* the gas-phase dissociation SiCl3(OAc) → SiCl3 + OAc: ωB97M-V//ωB97X-D3(BJ) (remark: not checked against measurements) D_0 5.09 eV
* TiH + H channel of gas-phase TiH₂ dissociation: ωB97M-V//ωB97X-D3(BJ) (remark: not checked against measurements) D_0 2.75 eV
* the gas-phase dissociation W(CO)2(PH3) → W(CO)2 + PH3: B2GP-PLYP-D3(BJ)//ωB97X-D3(BJ) (remark: not checked against measurements) D_0 2.31 eV
* SnH(OH)₂ + H channel of gas-phase SnH₂(OH)₂ dissociation: CCSD(T)//ωB97X-D3(BJ) (remark: not checked against measurements) D_0 3.13 eV